{"formula": "glassy aluminum lanthanum oxynitride (La/(Al+La) = 0.4, N/(N+O) = 0.41)", "xc": "r²SCAN", "remark": "a learned potential made the glass", "εs": 17.5}